SnSiO4 (space group Cmmm, No. 65), under uniaxial strain of +1% in the [100] direction, other dimensions fixed by PBE+D3 -> calculated band gap 1.32 eV
MnNBr (space group P-6m2, No. 187), P = 4 GPa by rVV10 (remark: not the ground state) -> calculated band gap 0.00 eV
zincblende AlP, uniaxial strain ε = +3% along [001] by PBE -> calculated band gap 1.52 eV [experiment: unstrained AlP (zincblende, F-43m): band gap = 2.43 eV (300 K, indirect)]
HfPtS4 (space group P2/m, No. 10), -3.6% equibiaxial strain in (100) by GW (G0W0@PBE) -> calculated band gap 1.27 eV